Computed values

Calculations on Cr on the Si site (Cr_Si) in alpha-quartz silicon(IV) oxide (charge -2, spin 2, about C2 symmetry, nucleus: O with 2 Si at 1.60 to 1.61 Å, 3.57 Å from the atom with the most spin, mean of 4 alike) with PBEsol on HSE06 geometries yield a ¹⁷O Fermi contact term of -1.11 MHz, an axial component of the ¹⁷O hyperfine tensor, (A∥ − A_iso)/2 of -0.27 MHz, a ¹⁷O nuclear quadrupole coupling e²Qq/h of -5.35 MHz and a net unpaired spin inside the atomic Voronoi polyhedron of 0.009 electrons. With DD-PBE0 on HSE06 geometries, we obtain for N on the O site (N_O) in θ-aluminium oxide (charge +2, spin 1/2, on the O site with 3 Al at a mean 1.83 Å, about C1 symmetry, nucleus: O with 3 Al at 1.76 to 1.87 Å, 2.56 Å from the atom with the most spin) a ¹⁷O Fermi contact term of -7.93 MHz, an axial component of the ¹⁷O hyperfine tensor, (A∥ − A_iso)/2 of -4.46 MHz, a ¹⁷O nuclear quadrupole coupling e²Qq/h of 2.93 MHz and a net unpaired spin inside the atomic Voronoi polyhedron of 0.024 electrons. With r²SCAN on HSE06 geometries, we obtain for the Ni interstitial (Niᵢ) in monoclinic hafnium dioxide (P2₁/c) (charge +1, spin 1/2, about Ci symmetry, nucleus: O with 1 Ni at 1.98 Å and 3 Hf at 2.09 to 2.17 Å, 1.98 Å from the atom with the most spin, mean of 2 alike) (remark: in a test radical the isotropic part was over 25% off the all-electron value) a ¹⁷O Fermi contact term of -28.1 MHz and an axial component of the ¹⁷O hyperfine tensor, (A∥ − A_iso)/2 of -8.09 MHz. With r²SCAN on HSE06 geometries, we obtain for C on the O site (C_O) in monoclinic hafnium zirconate (HfZrO₄) (Pc) (polar orthorhombic phase, Hf and Zr in alternate (001) planes, charge +1, spin 1/2, on the O site with 2 Hf and 2 Zr at a mean 2.19 Å, about C1 symmetry, nucleus: O with 2 Zr at 2.04 to 2.27 Å and 1 Hf at 2.08 Å, 2.57 Å from the atom with the most spin) (remark: this charge is never the stable one; in a test radical the isotropic part was over 25% off the all-electron value) a ¹⁷O Fermi contact term of -21.5 MHz and an axial component of the ¹⁷O hyperfine tensor, (A∥ − A_iso)/2 of -6.39 MHz.